Simulation summary

[r2SCAN meta-GGA] a Ge dangling bond (backed by three O) with added H near the interface of GeO2 on Ge(111), 5.9 Å into the amorphous GeO2 from interface 2 (remark: one site in one model; this method missed its lab check): Ge–H bond length in charge state 0 = 1.506 Å, harmonic ν(Ge-H) at charge state 0 = 2245 cm-1, anharmonic Ge-H stretch LVM frequency, charge state 0 = 2182 cm-1, Ge-D stretch frequency in the harmonic approximation, charge state 0 = 1599 cm-1, Ge-D local vibrational mode (LVM) frequency with anharmonic correction, charge state 0 = 1567 cm-1